Q: What does r²SCAN with HSE06 band edges give for fluorine on the oxygen site in trigonal CsTa₃O₆(SeO₃)₂ (P-3m1) (6i, frac. coords. 0.17 0.83 0.39, growth conditions minimizing the defect's E_form)?
A: The formation energy (charge +1, Fermi level at VBM) is -2.35 eV and the formation energy (charge 0, Fermi level at VBM) is 1.78 eV.

Q: What does r²SCAN with HSE06 band edges give for an oxygen interstitial in monoclinic TeSeO₄ (Cc) (at the chemical potential limit most favorable to the defect) (remark: further charges may be stable)?
A: The defect formation energy with EF halfway between the VBM and CBM is 0.95 eV.

Q: What does r²SCAN with HSE06 band edges give for chromium on the lutetium site in scheelite LuVO₄ (at the chemical potential limit most favorable to the defect)?
A: The formation energy (charge +3, Fermi level at VBM) is -0.97 eV, the formation energy (charge +2, Fermi level at VBM) is -0.29 eV, the formation energy (charge +1, Fermi level at VBM) is 0.54 eV, the formation energy (charge 0, Fermi level at VBM) is 1.51 eV, the formation energy (charge -1, Fermi level at VBM) is 4.89 eV and the formation energy (charge -2, Fermi level at VBM) is 9.17 eV.

Q: What does DFT (r2SCAN) give for orthorhombic Ti₄C₃O (0 1 0) (Cmmm) (Ti₂C₂-terminated, with Ti₂CO beneath)?
A: The electron work function is 3.9 eV.

Task: estimate the r²SCAN with HSE06 band edges result for Zn vacancy in Y2ZnS4 (Pnma).
Answer: zero-phonon line (ZPL) for electron capture at q = -1 2.28 eV, lattice reorganization energy λ (e⁻ capture, initial q = -1) 0.62 eV, mean energy of the phonons coupled to electron capture by a center of charge -1 25 meV, lower bound on the electron–phonon coupling strength (Huang–Rhys S) for electron capture at defect charge -1 25.0, classical ΔEb for nonradiative electron capture at charge -1 1.12 eV and emission peak energy for radiative electron capture in charge state -1 1.66 eV

Q: What does PBE0 give for the lutetium-fluorine pair (Lu(Hf)–F(O)) in monoclinic HfO₂ (P2₁/c)?
A: The complex binding energy for (F(O)-Lu(Hf))⁺¹ from F(O)⁺¹ + Lu(Hf)⁰ (energy released on pairing) is 0.24 eV, the complex binding energy for (F(O)-Lu(Hf))⁰ from F(O)⁺¹ + Lu(Hf)⁻¹ (energy released on pairing) is 0.50 eV and the complex binding energy for (F(O)-Lu(Hf))⁻¹ from F(O)⁰ + Lu(Hf)⁻¹ (energy released on pairing) is 0.38 eV.

Q: What does DFT (r2SCAN) give for trigonal MgZnSnF₆ (10-11) (P312) (F-terminated, with F and Mg beneath and, on the other side, F-terminated, with F and Zn beneath)?
A: The mean surface energy γ is 0.31 J m⁻², the filled surface-state position with respect to the VB maximum is 0.31 eV and the directionally averaged mean tensile surface stress f is 0.5 N/m.

Q: What does r²SCAN+rVV10 give for tetragonal AgCuHgGeTe₄ (0 0 1) (I-4) (terminated by 2 Te, with AgCu beneath)?
A: The electron work function is 5.2 eV.